Computed values

formula; symmetry; system; method; remark; result
Mn₂W; P6₃/mmc; Mo_Mn (site 1 of 2), 1 out of 24; DFT-PBEsol; -; electronic density of states near the Fermi level (within about 0.4 eV) 1.276 states/eV per atom
Cr₃Pd; Pm3̄n; -; rev-vdW-DF2; -; electronic density of states near the Fermi level (within about 0.4 eV) 1.378 states/eV per atom
AlHf₅Sn₂; C2/c; Ta_Hf (15-fold site), 1 out of 20; DFT-PBEsol; -; electronic density of states near the Fermi level (within about 0.4 eV) 0.798 states/eV per atom
InRu₃Sc₄; P4/mmm; -; r2SCAN+SOC; -; electronic density of states near the Fermi level (within about 0.4 eV) 0.499 states/eV per atom
Co₄MoPt; F4̄3m; W_Mo, 1 out of 4; DFT-PBEsol; -; "electronic density of states near the Fermi level (within about 0.4 eV) 1.476 states/eV per atom; spin polarization near the Fermi level -43.44 %; total magnetization of the cell 10.64 μB; largest local spin magnetic moment μ_spin 0.754 μB"
PdTa₃; Pm3̄n; Pd_Ta×, periodic cell with 32 atoms; DFT-PBEsol; -; electronic density of states near the Fermi level (within about 0.4 eV) 0.903 states/eV per atom
AuZnGe; F-43m; Cd substituting for Au, 1 in 8; DFT-r2SCAN; -; electronic density of states near the Fermi level (within about 0.4 eV) 0.269 states/eV per atom
gamma-Ti3O5; C2/c; -; OFR2; -; electronic density of states near the Fermi level (within about 0.4 eV) 0.689 states/eV per atom
TiFeNiAl; F-43m; neutral Fe-on-Ti antisite, 32-atom cell; MS-PBEl; -; "electronic density of states near the Fermi level (within about 0.4 eV) 0.416 states/eV per atom; spin polarization near the Fermi level 58.41 %; total magnetization of the cell 11.99 μB; largest local spin magnetic moment μ_spin 2.772 μB"
Sc3AuIn2; P4/mmm; Ga substituting for In, 1 in 8; r2SCAN+SOC; -; electronic density of states near the Fermi level (within about 0.4 eV) 0.728 states/eV per atom
AsNiPZr₂; P6₃/mmc; Ni_Zr×, periodic cell with 30 atoms; HSEsol; -; electronic density of states near the Fermi level (within about 0.4 eV) 0.295 states/eV per atom
Mo7Ag; C2/m; Au substituting for Ag, 1 in 4; HISS; -; electronic density of states near the Fermi level (within about 0.4 eV) 0.444 states/eV per atom
Mg₅NiPd₄; P4/mmm; Pt_Pd (next to 8 Mg, 1 Ni and 5 Pd), 1 out of 16; DFT (LDA); -; electronic density of states near the Fermi level (within about 0.4 eV) 0.348 states/eV per atom
AlCuMg₃PdY₃; P3; Oᵢ×, periodic cell with 27 atoms; HISS; -; electronic density of states near the Fermi level (within about 0.4 eV) 0.524 states/eV per atom
Ca₂Ga₃InZn₄; P4̄m2; -; DFT-PBEsol; -; electronic density of states near the Fermi level (within about 0.4 eV) 0.331 states/eV per atom
VFeIrRh; I-4m2; neutral Fe-on-Rh antisite, 32-atom cell; DFT-PBEsol; doubtful; "electronic density of states near the Fermi level (within about 0.4 eV) 0.943 states/eV per atom; spin polarization near the Fermi level -1.76 %; total magnetization of the cell 0.955 μB; largest local spin magnetic moment μ_spin 2.372 μB"
AlCTi₃; R3̄m; Cr_Al, 1 out of 7; DFT-r2SCAN; -; electronic density of states near the Fermi level (within about 0.4 eV) 0.587 states/eV per atom
famatinite Cu3SbS4; I-42m; Pd substituting for Sb, 1 in 4; SOGGA11; -; electronic density of states near the Fermi level (within about 0.4 eV) 0.407 states/eV per atom
CFeInNi₂; P4/mmm; -; DFT-r2SCAN; not the ground state; "electronic density of states near the Fermi level (within about 0.4 eV) 0.510 states/eV per atom; spin polarization near the Fermi level -0.14 %; largest local spin magnetic moment μ_spin 2.199 μB"
AgAu₃Cu₂Sn₂; Pm; v_Sn× (8-fold site), periodic cell with 32 atoms; HISS; -; electronic density of states near the Fermi level (within about 0.4 eV) 0.269 states/eV per atom
TaNbFe2B2; Amm2; C substituting for B (site 1 of 2), 1 in 10; DFT-HSE06; -; "electronic density of states near the Fermi level (within about 0.4 eV) 0.248 states/eV per atom; spin polarization near the Fermi level -8.96 %; total magnetization of the cell 23.18 μB; largest local spin magnetic moment μ_spin 2.993 μB"
Ti2MnPt2CuAl2; P-4m2; -; vdW-DF3-opt1; -; electronic density of states near the Fermi level (within about 0.4 eV) 0.579 states/eV per atom
PdAg2; Pnma; -; optB88-vdW; -; electronic density of states near the Fermi level (within about 0.4 eV) 0.354 states/eV per atom
Ag₂GaInY₄; R3̄m; Ga_Y× (14-fold site), periodic cell with 32 atoms; DFT (LDA); -; electronic density of states near the Fermi level (within about 0.4 eV) 0.735 states/eV per atom